Calculated properties

crystal	space group	functional	volume per atom [A^3/atom]
trigonal Ga3Pu	-	r2SCAN	19.4
Rb2TcCl5F	I4mm	r2SCAN+rVV10	25.8
tetragonal Au9PtPd2	P4/mmm	r2SCAN	16.9
Y3HfBi5	P63/mcm	r2SCAN+rVV10	27.6
orthorhombic VNa2Cl4	Cmmm	r2SCAN+U	23.9
tetragonal Pd6MnMg	I4mm	r2SCAN	15.1
cubic AgNi4Y	F-43m	r2SCAN	13.8
tetragonal GaNi2Ti2	P4/mbm	r2SCAN	13.7
orthorhombic Au3CuMg2	Cmmm	r2SCAN	16.4
Li2Ti2CoRhSn2	P-4m2	r2SCAN	14.7
rhombohedral MnAg3Na3Cl8	R-3m	r2SCAN+U	22.9
tetragonal Ag2ZrHf3	P4mm	r2SCAN	20.7
hexagonal V5Ge3C	P63/mcm	r2SCAN	12.7
monoclinic RuCu3K2F12	C2	r2SCAN	15.4
orthorhombic PdY4Se3	Cmmm	r2SCAN	24.2
orthorhombic GaPd2Sc2	Immm	r2SCAN	18.1